First-principles data

Calculations on CH3N(C)CH2CH2NCH adsorbed on Al/Ni-terminated NiAl(110) with RPBE//rev-vdW-DF2 (remark: the same calculation in rev-vdW-DF2 missed its lab check) yield a formation energy (against CH4(g), NH3(g) and H2(g)) of 8.68 eV.
With scalar-relativistic MP2, we obtain for an isolated Ag⁰–Hg⁰ atom pair (lowest electronic state found, head-on collision, by centre-of-mass energy) (remark: not checked against measurements) a distance of closest approach (at 1 eV) of 2.194 Å, a distance of closest approach (at 3 eV) of 2.026 Å, a distance of closest approach (at 10 eV) of 1.793 Å, a distance of closest approach (at 30 eV) of 1.553 Å and a distance of closest approach (at 100 eV) of 1.270 Å.
With r²SCAN-D4//ωB97X-D3(BJ), we obtain for gaseous BH2(AsH3) (name: (arsine)dihydridoboron) (remark: not checked against measurements; the neutral has a lower form) a vertical ionization energy of 6.96 eV, an adiabatic ionization energy of 6.80 eV and an adiabatic electron affinity (the anion is rearranged) of 3.29 eV.
Calculations on the point defect W<sub>Al</sub> in wurtzite aluminum nitride (#186) with HSE06 (remark: spin-orbit coupling matters here, and is left out; less sure for a partly filled d or f shell; the host's gap may be too narrow) yield a transition level above valence band (0/-1) of 4.65 eV, a transition level below conduction band (0/-1) of 0.94 eV, a transition level above valence band (-1/-2) of 5.11 eV and a transition level below conduction band (-1/-2) of 0.48 eV.